Within r2SCAN meta-GGA, rhombohedral Mg4Rh3Au (R-3m) is found to have an energy to give off solid Mg of 0.87 eV per Mg atom and a mass that the first step gives off as Mg of 2.7 %.

rhombohedral Mg4Pt2Ag (R-3m) was studied in r2SCAN meta-GGA (remark: the crystal is unstable), where its energy to give off solid Mg equals 0.25 eV per Mg atom.

Within r2SCAN meta-GGA, rhombohedral Mg2Rh3Si (R-3m) (remark: the crystal is unstable) is found to have an energy to give off solid Mg of 0.41 eV per Mg atom.